{"formula": "Ba₂As₃P₃", "sg": "Cm", "xc": "PET-OMat-S (machine-learned potential)", "Voigt–Reuss–Hill shear modulus [GPa]": 19.79, "polycrystalline Young's modulus (Hill) [GPa]": 50.24, "frequency of the highest optical mode at Γ in the computed cell [cm-1]": 341.7, "BaP₃–BaAs₃ mixing energy (C2/m endmembers as reference) [meV/atom]": 33.17, "polycrystalline Poisson's ratio ν (Hill average)": 0.269, "longitudinal wave speed cL in a polycrystal [km/s]": 3.735}
{"formula": "Ba₄PdAu(001) slab", "sg": "C2/c", "case": "film thickness 12.7 Å", "xc": "r2SCAN+rVV10", "DOS within ~0.2 eV of EF [states/eV per atom]": 0.851}
{"formula": "RaB₂SnO₆", "sg": "R3̄", "case": "P_{O}, substituted fraction x = 1/18", "xc": "HSE06", "energy of substitution [eV]": 6.24}
{"formula": "Ag₂CdSiSe₂Te₂", "sg": "C2", "xc": "PET-OMAD-S (machine-learned potential)", "Voigt–Reuss–Hill shear modulus [GPa]": 14.85, "polycrystalline Young's modulus (Hill) [GPa]": 40.31, "polycrystalline Poisson's ratio ν (Hill average)": 0.358}
{"formula": "Chevrel-phase Mo₃Se₄", "case": "Ag_{Mo}, substituted fraction x = 1/12", "xc": "OFR2", "remark": "doubtful: it includes the strain energy of another functional's geometry", "energy of substitution [eV]": 1.78}
{"formula": "Nb₄Au", "sg": "C2/m", "xc": "r2SCAN+rVV10", "volume per atom [Å³/atom]": 17.6}
{"formula": "RhAuIn₄(101) slab", "sg": "P4/mmm", "case": "film thickness 3.7 Å", "xc": "BEEF-vdW", "DOS within ~0.2 eV of EF [states/eV per atom]": 0.657}
{"formula": "LuVO₄", "sg": "C2/c", "case": "Na_{V}, substituted fraction x = 1/4", "xc": "r2SCAN+rVV10", "total spin moment ms of the cell [Bohr magnetons]": 4, "max. atomic spin moment ms [Bohr magnetons]": 0.781}
{"formula": "SrCaGe", "sg": "P31m", "case": "Ta_{Sr}, substituted fraction x = 1/9", "xc": "r2SCAN+D3(BJ)-ATM", "total spin moment ms of the cell [Bohr magnetons]": 1, "max. atomic spin moment ms [Bohr magnetons]": 0.170}
{"formula": "CaIrGaSn(110) slab", "sg": "Cmc2₁", "case": "film thickness 11.8 Å", "xc": "PET-OMAD-S (machine-learned potential)", "E_surf [J m⁻²]": 1.17}
{"formula": "ScZrS", "sg": "P4/nmm", "xc": "r2SCAN", "lattice parameter a [Å]": 3.632, "lattice parameter c [Å]": 9.207, "density [g/cm^3]": 4.601, "mean nearest-neighbour distance [Å]": 2.579, "shortest interatomic distance [Å]": 2.577}
{"formula": "InAlBP₃", "sg": "Pmn2₁", "xc": "PET-OMat-S (machine-learned potential)", "lowest Γ-point phonon frequency excluding acoustic modes (imaginary reported as negative) [cm-1]": 63.16}
{"formula": "Ta₁₀W(001) slab", "sg": "C2/m", "case": "film thickness 6.2 Å", "xc": "PBEsol", "E_vac − EF [eV]": 3.85}
{"formula": "La₂PtPd₂(001) slab", "sg": "Immm", "case": "film thickness 4.0 Å", "xc": "r2SCAN", "mean nearest-neighbour distance [Å]": 2.921, "z_max − z_min of the slab's atomic positions [Å]": 3.230, "shortest interatomic distance [Å]": 2.853}
{"formula": "Cd₂Zn₃S₅", "sg": "Cm", "xc": "PBEsol", "computed bandgap [eV]": 1.49}
{"formula": "SrMgGe(001) slab", "sg": "Pnma", "case": "film thickness 16.9 Å", "xc": "PBEsol", "E_surf [J m⁻²]": 0.79}